DFT results

Cr3 Mg1 O8 Zn2 [R$\bar{3}$m] by r2SCAN+U → atomic volume 10.3 Å^3/atom
Fe1 Ir1 Pd1 [P4/nmm] by r2SCAN meta-GGA → maximum integrated spin magnetization within an atomic sphere 3.26 μB
Cs2CaGeCl6 [Fm-3m] by r2SCAN+rVV10 → computed direct band gap 4.08 eV
GdSb2O4I [P4/mmm] by HSE06 hybrid DFT → computed direct band gap 1.98 eV, computed E$_{gap}$ with SO coupling 1.24 eV